Task: estimate the r2SCAN with HSE06 band edges result for a Cr-on-Ga substitution (CrGa) in CuAu-ordered Ga0.5Al0.5As (alloy with an ordered atomic arrangement) (remark: less sure for a partly filled d or f shell; this method missed its lab check).
Answer: E(0/+) - E_VBM 0.44 eV, donor ionization energy (0/+) 1.41 eV, acceptor ionization energy (−/0) 1.00 eV and E_CBM - E(−/0) 0.85 eV

Q: What does r2SCAN+rVV10 give for MoOF4 adsorbed on hydroxylated m-ZrO2(-111), bridging OH coverage 4.5 nm⁻² (1.33 nm² supercell) (remark: includes a rearrangement of the surface)?
A: The shortest adsorbate–surface F–Zr distance (F of the adsorbate, Zr of the surface) is 2.07 angstrom, the shortest adsorbate–surface Mo–O distance (Mo of the adsorbate, O of the surface) is 1.96 angstrom, the shortest adsorbate–surface F–H distance (F of the adsorbate, H of the surface) is 2.15 angstrom, the adsorption-induced elongation of the molecule's longest-stretched Mo-F bond is 20 % and the Q_Bader(adsorbate) is -0.48 e.

Q: What does r2SCAN+rVV10 give for substitutional niobium on the tungsten sublattice of an unsupported 2H-WSe2 monolayer at 2% tensile biaxial strain?
A: The most stable charge state for E_F at midgap is -1 e.

Q: What does scalar-relativistic r2SCAN give for a single gas-phase pair of neutral Li and Zn atoms (spin treatment: unrestricted, state: lowest found)?
A: The ⟨S²⟩ at 0.07 Å is 3.75, the ⟨S²⟩ at 0.1 Å is 3.75, the ⟨S²⟩ at 0.125 Å is 3.75, the ⟨S²⟩ at 0.15 Å is 3.75, the ⟨S²⟩ at 0.2 Å is 3.75 and the ⟨S²⟩ at 0.25 Å is 3.75.